crystal; case; theory; remark; result
CF₂ on amorphous Al₂O₃ bearing 7.2 nm⁻² F; molecular adsorbate, areal density 0.90 nm⁻²; rev-vdW-DF2//r2SCAN+rVV10; "not checked against measurements; one small patch, and a learned potential made the glass; the surface is metastable, as it has a lower form; at best metastable, as a reacted form is lower in r2SCAN+rVV10"; E_ads (negative for stable adsorption) -1.01 eV
HfBr₄ on amorphous SiO₂ bearing 4.1 nm⁻² F; molecular adsorbate, areal density 0.69 nm⁻²; RPBE-D3//r2SCAN+rVV10; "not checked against measurements; one small patch, and a learned potential made the glass; the surface is metastable, as it has a lower form"; E_ads (negative for stable adsorption) -0.47 eV
Al(CH3)2F adsorbed on Mo(110); -; r2SCAN+rVV10//rev-vdW-DF2; "the same calculation in rev-vdW-DF2 missed its lab check; a pose with a barely broken bond is lower; some starts fell apart, so it may be short-lived"; "adsorption energy (negative values indicate binding) -2.06 eV; E_f (vs. Al(s), CH₄(g), HF(g), H₂(g)) -2.05 eV"
S adatom on clean W(110); coverage of 0.88 × 10¹⁴ cm⁻²; vdW-DF2; the same calculation in r2SCAN+rVV10 missed its lab check; E_ads (negative for stable adsorption) -5.41 eV
HfCp2Me2 adsorbed on TiN(111), with a full layer of NH in the places of the next N; coverage 1.08 per nm², intact; r2SCAN+rVV10; "not checked against measurements; an idealized termination"; E_ads (negative for stable adsorption) -0.79 eV
TaCl₅ adsorbed on AlN(0001) with NH₂ on 3/4 of the top Al atoms and NH₃ on the remaining 1/4; molecular adsorbate, areal density 1.00 nm⁻²; ωB97M-V//r2SCAN+rVV10; "not checked against measurements; the slab has an unscreened polarization field"; E_ads (negative for stable adsorption) -0.75 eV
H₂S adsorption complex on clean Ni(100); molecular adsorbate, areal density 1.04 nm⁻²; RPBE; "the same calculation in r2SCAN+rVV10 missed its lab check; at best metastable, as a reacted form is lower in r2SCAN+rVV10"; E_ads (negative for stable adsorption) -0.48 eV
BuPO3H2 adsorbed on bare α-MoO3(010); coverage 0.77 per nm², intact; r2SCAN+rVV10; not checked against measurements; E_ads (negative for stable adsorption) -1.02 eV
CoCl₂ adsorbed on the Al/Co-terminated CoAl(110) surface; -; optB88-vdW//rev-vdW-DF2; the same calculation in rev-vdW-DF2 missed its lab check; "adsorption energy (negative values indicate binding) -2.95 eV; ΔEf (vs. Co(s), HCl(g), H₂(g)) -1.67 eV"
CH3C(CH3)NH adsorbed on Si-terminated Mo3Si(110); -; r2SCAN+rVV10//rev-vdW-DF2; the same calculation in rev-vdW-DF2 missed its lab check; "adsorption energy (negative values indicate binding) -1.44 eV; formation energy relative to CH₄(g), NH₃(g) and H₂(g) 2.09 eV"
AlCl2I adsorbed on Al/Ni-terminated NiAl(110); -; RPBE//rev-vdW-DF2; "the same calculation in rev-vdW-DF2 missed its lab check; a pose with a barely broken bond is lower; some starts fell apart, so it may be short-lived"; "adsorption energy (negative values indicate binding) -0.78 eV; E_f (vs. Al(s), HCl(g), HI(g), H₂(g)) -3.59 eV"
W((CH3)3CN)2(N(CH3)2)2 adsorbed on Si-terminated tetragonal WSi2(112); -; rev-vdW-DF2; this method missed its lab check; "adsorption energy (negative values indicate binding) -2.79 eV; E_f (vs. W(s), CH₄(g), NH₃(g), H₂(g)) 7.32 eV"
O₃ on the (001) face of fluorinated monoclinic HfO₂ with 7.6 bridging F/nm²; molecular adsorbate, areal density 0.95 nm⁻²; rev-vdW-DF2//r2SCAN+rVV10; "not checked against measurements; one of several forms of this termination; the surface is metastable, as it has a lower form"; E_ads (negative for stable adsorption) -0.60 eV
hexafluorobutadiene adsorbed on bare Si(100), with buckled dimers (p(2×2)); molecular adsorbate, areal density 0.85 nm⁻²; ωB97M-V//r2SCAN+rVV10; the same calculation in r2SCAN+rVV10 missed its lab check; E_ads (negative for stable adsorption) -3.61 eV
Ru(EtCp)2 adsorbed on Ru(0001) precovered with 5.0 H per nm²; 1.59 nm² cell; optB88-vdW//rev-vdW-DF2; "the same calculation in rev-vdW-DF2 missed its lab check on clean surfaces; the search may have missed a lower arrangement of the layer"; "adsorption energy (negative values indicate binding) -1.45 eV; coverage-induced change in adsorption energy from the clean surface (positive if weaker) 0.01 eV"
WCl₆ adsorption complex on clean Ir(111); molecular adsorbate, areal density 0.98 nm⁻²; r2SCAN+rVV10 in VASP; "this method missed its lab check; at best metastable, as a reacted form is lower in r2SCAN+rVV10"; E_ads (negative for stable adsorption) -3.11 eV
MeSH adsorbed on bare Cu2O(111); molecular adsorbate, areal density 0.81 nm⁻²; ωB97M-V//r2SCAN+rVV10; not checked against measurements; E_ads (negative for stable adsorption) -1.63 eV
MgCp2 adsorbed on bare Si0.5Ge0.5(100), with buckled dimers (p(2×2)); molecular adsorbate, areal density 0.82 nm⁻²; r2SCAN+rVV10; "this method missed its lab check; partly dissociated, with a bond stretched by over 18%; one random arrangement of the alloy"; E_ads (negative for stable adsorption) -1.95 eV
TiBr4 adsorbed on bare NiSi(010), in the setting Pnma, whose b is the shortest axis; coverage 0.89 per nm², intact; r2SCAN+rVV10; "not checked against measurements; the thin slab distorts; the surface is metastable, as it has a lower form; at best metastable, as a reacted form is lower in r2SCAN+rVV10"; E_ads (negative for stable adsorption) -2.46 eV
H₂ adsorption complex on clean Co(0001); molecular adsorbate, areal density 1.19 nm⁻²; vdW-DF2; "the same calculation in r2SCAN+rVV10 missed its lab check; partly dissociated, with a bond stretched by over 18%; at best metastable, as a reacted form is lower in r2SCAN+rVV10"; E_ads (negative for stable adsorption) 0.06 eV
EtCpH adsorbed on Ni-terminated δ-Ni2Si(100) (axes b < a < c); EtCpH: 1-ethylcyclopentadiene; r2SCAN+rVV10//rev-vdW-DF2; the same calculation in rev-vdW-DF2 missed its lab check; "adsorption energy (negative values indicate binding) -2.50 eV; reaction energy of formation from gaseous CH₄ and gaseous H₂ 5.53 eV"
TiBr₄ on clean RuAl(110); molecular adsorbate, areal density 1.00 nm⁻²; rev-vdW-DF2; "the same calculation in r2SCAN+rVV10 missed its lab check; partly dissociated, with a bond stretched by over 18%; at best metastable, as a reacted form is lower in r2SCAN+rVV10"; E_ads (negative for stable adsorption) -3.54 eV
SiHMe3 adsorbed on bare Pt(111); molecular adsorbate, areal density 0.94 nm⁻²; rev-vdW-DF2; "the same calculation in r2SCAN+rVV10 missed its lab check; at best metastable, as a reacted form is lower in r2SCAN+rVV10"; E_ads (negative for stable adsorption) -0.51 eV
AlMe2Cl adsorbed on hydroxylated anatase TiO2(001), with 4.7 terminal OH per nm²; molecular adsorbate, areal density 0.78 nm⁻²; rev-vdW-DF2//r2SCAN+rVV10; "not checked against measurements; the real surface's reconstruction is left out; counts from the monomer, though the vapour can be largely dimers; at best metastable, as a reacted form is lower in r2SCAN+rVV10"; E_ads (negative for stable adsorption) -1.46 eV
WF₆ adsorbate on a bare germanium (100) substrate, p(2×2) buckled-dimer surface; molecular adsorbate, areal density 0.78 nm⁻²; HSE06-D3//r2SCAN+rVV10; "the same calculation in r2SCAN+rVV10 missed its lab check; partly dissociated, with a bond stretched by over 18%"; E_ads (negative for stable adsorption) -0.73 eV
SiMe3(NMe2) adsorbed on a free monolayer of WSe2; molecular adsorbate, areal density 0.66 nm⁻²; rev-vdW-DF2//r2SCAN+rVV10; not checked against measurements; E_ads (negative for stable adsorption) -0.50 eV
NF₃ on a free-standing MoS₂ monolayer; molecular adsorbate, areal density 0.72 nm⁻²; ωB97M-V//r2SCAN+rVV10; not checked against measurements; E_ads (negative for stable adsorption) -0.19 eV
TiBr4 adsorbed on Si-terminated C54-TiSi2(111) precovered with 8.8 Br per nm²; 1.36 nm² cell; r2SCAN+rVV10//rev-vdW-DF2; "the same calculation in rev-vdW-DF2 missed its lab check on clean surfaces; the surface itself rearranges; it may split as it lands; the layer has a lower arrangement that the search missed; the search may have missed a lower arrangement of the layer; may include a further rebuilding of the surface; the layer is metastable"; adsorption energy (negative values indicate binding) -0.49 eV
Ta(NtBu)(NEt2)3 adsorbed on bare cubic TaN(100), distorted; molecular adsorbate, areal density 0.43 nm⁻²; vdW-DF2; "the same calculation in r2SCAN+rVV10 missed its lab check; the clean slab has a lower form in this method; the thin slab distorts; the surface is metastable, as it has a lower form"; E_ads (negative for stable adsorption) -1.98 eV
atomic Br on hydroxylated m-ZrO₂(-111) (4.5 bridging OH/nm²); coverage of 0.75 × 10¹⁴ cm⁻²; HSE06-D3//r2SCAN+rVV10; not checked against measurements; "E_ads (negative for stable adsorption) -1.15 eV; energy of adsorption from half an isolated Br₂ molecule 0.00 eV"
Mo(CO)₆/hydroxylated bixbyite Y₂O₃(111), bridging OH density 3.1 nm⁻²; molecular adsorbate, areal density 0.52 nm⁻²; HSE06-D3//r2SCAN+rVV10; "not checked against measurements; a bond of the surface opens"; E_ads (negative for stable adsorption) -1.78 eV
iPrOH adsorbed on bare rutile SnO2(110); molecular adsorbate, areal density 0.78 nm⁻²; HSE06-D3//r2SCAN+rVV10; depends on the slab's thickness; E_ads (negative for stable adsorption) -2.06 eV